First-principles data

the gas-phase dissociation Al(OAc)3 → Al(OAc)2 + OAc by r2SCAN-D4//ωB97X-D3(BJ) (remark: not checked against measurements) -> BDE(0 K) 5.60 eV
the gas-phase dissociation Sc(SiH3)Cl2 → Sc(SiH3)Cl + Cl by B2GP-PLYP-D3(BJ)//ωB97X-D3(BJ) (remark: not checked against measurements) -> BDE(0 K) 5.32 eV
dissociation of HfH3(SH) into HfH2(SH) and H in the gas phase by PBE0-D3(BJ)//ωB97X-D3(BJ) (remark: not checked against measurements) -> BDE(0 K) 3.21 eV
dissociation of MoCl3Br2 into MoCl3Br and Br in the gas phase by B2GP-PLYP-D3(BJ)//ωB97X-D3(BJ) (remark: not checked against measurements) -> BDE(0 K) 1.52 eV
dissociation of gaseous CuCl(C2H4) into CuCl and C2H4 by ωB97M-V//ωB97X-D3(BJ) (remark: not checked against measurements) -> BDE(0 K) 1.57 eV
the gas-phase dissociation GaMe2(OCH2CF3) → GaMe(OCH2CF3) + CH3 by B2GP-PLYP-D3(BJ)//ωB97X-D3(BJ) (remark: not checked against measurements) -> BDE(0 K) 3.18 eV
dissociation of SiHClBr into SiHBr and Cl in the gas phase by r2SCAN-D4//ωB97X-D3(BJ) (remark: not checked against measurements) -> BDE(0 K) 3.65 eV
the gas-phase dissociation C2F5CH2OH → C2F5 + CH2OH, parent molecule: 2,2,3,3,3-pentafluoro-1-propanol by ωB97M-V//ωB97X-D3(BJ) (remark: not checked against measurements) -> BDE(0 K) 3.95 eV